{"formula": "trigonal ordered WS0.75Se1.25", "sg": "P3m1", "case": "+1.2% biaxial strain in the (0001) plane", "xc": "HSE06+D3(BJ)", "calculated smallest direct gap [eV]": 0.958}
{"formula": "RbLiGa2S4", "sg": "I-4", "xc": "HSE06 hybrid DFT", "calculated smallest direct gap [eV]": 3.544}
{"formula": "β-TiAl2O5", "sg": "Cmcm", "case": "+1.5% biaxial strain in the (100) plane", "xc": "DD-r2SCANH", "calculated smallest direct gap [eV]": 6.192}
{"formula": "trigonal InGeTe3", "sg": "P-31m", "xc": "r2SCAN+D3(BJ)", "calculated smallest direct gap [eV]": 0.604}
{"formula": "rhombohedral AlB4As5", "sg": "R3m", "xc": "HSE06 hybrid DFT", "calculated smallest direct gap [eV]": 1.653}
{"formula": "trigonal GaB2P3", "sg": "P3m1", "xc": "evGW@r2SCAN", "calculated smallest direct gap [eV]": 2.289}
{"formula": "arsenopyrite-type IrN2", "case": "+2.4% uniaxial strain along [010], other dimensions held", "xc": "HSE06 hybrid DFT", "calculated smallest direct gap [eV]": 1.869, "energy relative to the unstrained cell [meV/atom]": 14.04, "uniaxial stress, positive in tension [GPa]": 20.15}
{"formula": "monoclinic ordered Sn0.875Ge0.125AsSe", "sg": "P2", "case": "at 1 GPa", "xc": "DD-r2SCANH", "calculated smallest direct gap [eV]": 2.027}
{"formula": "trigonal HfSnS4 (hafnium tin sulfide)", "sg": "P3m1", "case": "+1.5% uniaxial strain along [1-100]", "xc": "DFT-LDA", "calculated smallest direct gap [eV]": 1.658}
{"formula": "t-HfO2", "case": "-3.6% biaxial strain in the (001) plane, other dimensions held", "xc": "DFT-LDA", "calculated smallest direct gap [eV]": 4.605, "lab value": "unstrained HfO2 (phase not stated): smallest direct gap 5.9 eV"}
{"formula": "tetragonal Ge13C", "sg": "I-4m2", "xc": "HISS", "remark": "doubtful", "calculated smallest direct gap [eV]": 0.360}
{"formula": "CdSnSiO5", "sg": "C2/c", "xc": "HSE06 hybrid DFT", "calculated smallest direct gap [eV]": 4.265}
{"formula": "CaCu2O4", "sg": "I41/a", "case": "on the lattice of SrCu2O4", "xc": "AM05", "calculated smallest direct gap [eV]": 0.455}
{"formula": "trigonal ordered AlAs0.5Sb0.5", "sg": "P3m1", "case": "at 1 GPa", "xc": "M06-2X", "calculated smallest direct gap [eV]": 3.032}
{"formula": "BaIn2P2", "sg": "P63/mmc", "xc": "HSE06 hybrid DFT", "calculated smallest direct gap [eV]": 0.740}
{"formula": "Sr2TiPbO6", "sg": "C2/m", "xc": "HISS", "calculated smallest direct gap [eV]": 4.289, "shear modulus (Hill average) [GPa]": 72.57, "Young's modulus (Hill average) [GPa]": 191.3, "Poisson's ratio (Hill average)": 0.318, "longitudinal speed of sound in a polycrystal [km/s]": 6.339, "transverse speed of sound in a polycrystal [km/s]": 3.273}
{"formula": "PtSe6Br2", "sg": "P-1", "xc": "HSE06 hybrid DFT", "calculated smallest direct gap [eV]": 1.931}
{"formula": "tetragonal ordered SrS0.5Te0.5", "sg": "P4/mmm", "xc": "r2SCAN meta-GGA", "calculated smallest direct gap [eV]": 2.353}
{"formula": "rhombohedral CsRb2LuI6 (cesium rubidium lutetium iodide)", "sg": "R3", "xc": "HSE06 hybrid DFT", "calculated smallest direct gap [eV]": 4.978}
{"formula": "SrGeNb2O8", "sg": "C2/m", "case": "-2% biaxial strain in the (001) plane", "xc": "DFT (PBEsol)", "calculated smallest direct gap [eV]": 4.133}
{"formula": "monoclinic In2ZrF6 (indium zirconium fluoride)", "sg": "C2/m", "case": "-2% uniaxial strain along [100]", "xc": "HSE06 hybrid DFT", "calculated smallest direct gap [eV]": 3.846}
{"formula": "cubic Ba2AsTaO6", "sg": "Fm-3m", "xc": "HSE06 hybrid DFT", "calculated smallest direct gap [eV]": 3.320}
{"formula": "α-Bi2SeO5", "sg": "Aem2", "xc": "rVV10", "calculated smallest direct gap [eV]": 2.721}
{"formula": "MgZn3Se4", "sg": "Pm", "xc": "HSE06 hybrid DFT", "calculated smallest direct gap [eV]": 2.640, "hole mass (harmonic mean over directions) [m_e]": 0.364}
{"formula": "trigonal Be3CdZn2Te6 (beryllium cadmium zinc telluride)", "sg": "P3m1", "xc": "DFT-LDA", "calculated smallest direct gap [eV]": 1.410}
{"formula": "orthorhombic GeSi5", "sg": "Imm2", "case": "on the lattice of SnSi5", "xc": "GW (G0W0@r2SCAN)", "calculated smallest direct gap [eV]": 1.790}
{"formula": "Au3TaSe4", "sg": "P-43m", "xc": "SCAN", "calculated smallest direct gap [eV]": 0.856}
{"formula": "orthorhombic ordered Mg0.75Zn0.25O", "sg": "Cmmm", "case": "+2% biaxial strain in the (001) plane", "xc": "r2SCAN meta-GGA", "calculated smallest direct gap [eV]": 4.018}
{"formula": "trigonal BaCsSbBr6", "sg": "P312", "xc": "HSE06 hybrid DFT", "calculated smallest direct gap [eV]": 3.934}
{"formula": "rhombohedral Na2PbSnCl6 (sodium lead tin chloride)", "sg": "R3", "case": "-1% uniaxial strain along [0001]", "xc": "HSE06 hybrid DFT", "calculated smallest direct gap [eV]": 4.384}
{"formula": "triclinic CaAuF5 (calcium gold fluoride)", "sg": "P-1", "xc": "rSCAN", "calculated smallest direct gap [eV]": 2.957}
{"formula": "wurtzite CdS", "case": "+2% uniaxial strain along [0001], other dimensions held", "xc": "HSE06 hybrid DFT", "calculated smallest direct gap [eV]": 2.122, "lab value": "unstrained CdS (greenockite, P63mc): band gap 2.4 eV"}